Simulation summary

A lanthanum–lutetium defect pair (La_Hf–Lu_Hf) in monoclinic hafnium(IV) oxide (P21/c) (charge -1, spin 1/2, about C1 symmetry, nucleus: Hf with 7 O at 2.03 to 2.30 Å, 3.97 Å from the atom with the most spin) was studied in DD-PBE0 on HSE06 geometries (remark: this charge is never the stable one; the isotropic part lacks core polarization), where its isotropic component of the ¹⁷⁷Hf hyperfine tensor equals 6.60 MHz and its ¹⁷⁷Hf anisotropic hyperfine parameter b (A∥ = a + 2b) equals 3.18 MHz.